Simulation summary

According to CHGNet 0.3.0+D3(BJ) (machine-learned potential), Ba2Si (Fm-3m, No. 225) ((001)-plane biaxial strain: +0.75%) has an atomic volume of 40.4 Å³/atom.
According to DFT (r2SCAN), Nb4TiN5 (I4/mmm, No. 139) ((100)-plane biaxial strain: +1%) has a strain energy per atom of 3.409 meV/atom and a direction-averaged in-plane stress σip (positive for tension) of 5.155 GPa.
At the DFT-PBE level, wurtzite MgTe (P63mc) (at 3 GPa) shows a lowest zone-center optical phonon frequency (negative if imaginary) of 31.90 1/cm and an average high-frequency dielectric constant of 5.528.
At the DFT (LDA) level, HfZrS4 (Cmmm, No. 65) (remark: doubtful: it includes the strain energy of another functional's geometry) shows a ΔE (vs. P-4m2 phase) of -81.86 meV/atom.
According to HSE06@PBE, LaYAl2O6 (I-42m, No. 121) (uniaxial strain ε = +1.6% along [100]) has a calculated band gap of 5.48 eV.
At the PBE+D3(BJ) level, inverse perovskite Ba3PbO shows a formation energy from the elements of -1.43 eV atom⁻¹.
According to PET-OMat-S (machine-learned potential), In2AlSbAs2 (I-4m2, No. 119) ((001)-plane biaxial strain: -3%) has an atomic volume of 28.7 Å³/atom.
At the DFT-PBE level, K2ClBr (P4/mmm, No. 123) shows a formation energy from the elements of -1.83 eV atom⁻¹.